DFT results

Pca2_1 ZrO2 (001) slab in vacuum (6 cation layers), c as the polar axis, (1×2) cell, adsorbates: 2 OH⁻ (positive face) and 2 H⁺ (negative face), defects per 53 Å² cell: 1 Ca_Zr and 1 V_O, dopant site: outermost cation layer at the negative polar face; LDA on r²SCAN+rVV10 geometries (remark: the same calculation in r2SCAN+rVV10 missed its lab check; includes a lasting rearrangement of the host; includes a rearrangement of a face with the dopants in the middle); Ca dopant segregation energy referenced to the mid-film position, negative for favorable segregation: -0.872 eV per Ca
Pca2_1 Hf0.5Zr0.5O2 (100) slab in vacuum (6 cation layers), c as polar axis, alternating Hf and Zr planes, 1×2 cell, no passivation, 1 Ca for Hf with 1 O vacancy per cell of 51 Å², dopants in the sub-surface cation layer at the face lower in vacuum level before doping; one-shot HSE06 on r²SCAN+rVV10 orbitals and geometries (remark: the same calculation in r2SCAN+rVV10 missed its lab check; includes a move of the O vacancy to the surface; the doped film is only metastable with the dopants in the middle; includes a rearrangement of a face with the dopants in the middle); Ca dopant segregation energy referenced to the mid-film position, negative for favorable segregation: -0.559 eV per Ca